1. hexagonal Ca5HP3 [No. 193], neutral vacancy on the Ca sublattice (5-fold site), 36 atoms per supercell: r²SCAN+D3(BJ) theoretical widest gap near the Fermi level 0.997 eV, theoretical gap between filled and empty levels 0.000 eV
2. rhombohedral F6GaNb [No. 148], vanadium-on-Nb substitution, substituted fraction x = 1/4: DD-PBE0 (remark: doubtful) theoretical widest gap near the Fermi level 4.383 eV
3. orthorhombic BGa2N3 [No. 44], neutral vacancy on the N sublattice (next to 1 B), 30 atoms per supercell: GW (G0W0@r²SCAN) theoretical widest gap near the Fermi level 2.028 eV, theoretical gap between filled and empty levels 1.057 eV
4. rhombohedral Li3SSe3Ta [No. 160], Cl-on-Se substitution, substituted fraction x = 1/12: DD-r²SCANH (remark: doubtful) theoretical widest gap near the Fermi level 3.023 eV
5. pyrite-type N2Si, Co-on-Si substitution, substituted fraction x = 1/16: DSH (remark: doubtful) theoretical widest gap near the Fermi level 3.405 eV
6. rhombohedral Cr2NiO6Ti [No. 146], neutral Ti on the Cr site (site 1 of 2), 40 atoms per supercell: hybrid DFT (HSE06) theoretical widest gap near the Fermi level 2.664 eV, theoretical gap between filled and empty levels 0.628 eV, net spin moment of the cell 14 μB, largest spin moment on one atom 2.916 μB
7. monoclinic ordered Ga0.625Al0.375N [No. 6]: DFT (LDA) theoretical widest gap near the Fermi level 2.614 eV, theoretical gap between filled and empty levels 2.614 eV
8. chalcopyrite CuGaSe2 [No. 122], Na-on-Cu substitution, substituted fraction x = 1/8: evGW0@r²SCAN theoretical widest gap near the Fermi level 0.843 eV, theoretical gap between filled and empty levels 0.843 eV [observed: undoped CuGaSe2 (I-42d): band gap 1.6 eV]
9. monoclinic ordered Sn0.375Ge0.625Se0.625Te0.375 [No. 8]: hybrid DFT (HSE06) theoretical widest gap near the Fermi level 0.967 eV, theoretical gap between filled and empty levels 0.967 eV
10. trigonal Br3ClH2Sc2 [No. 156], neutral vacancy on the Sc sublattice (site 1 of 2), 32 atoms per supercell: HSE06+D3 theoretical widest gap near the Fermi level 1.545 eV, theoretical gap between filled and empty levels 1.545 eV, net spin moment of the cell 1 μB, largest spin moment on one atom 0.206 μB
11. triclinic CdS2Se4Zn5 [No. 1]: hybrid DFT (HSE06) theoretical widest gap near the Fermi level 2.412 eV, theoretical gap between filled and empty levels 2.412 eV
12. orthorhombic Br4FeLi2 [No. 65]: HISS theoretical widest gap near the Fermi level 4.940 eV, theoretical gap between filled and empty levels 4.940 eV, largest spin moment on one atom 3.723 μB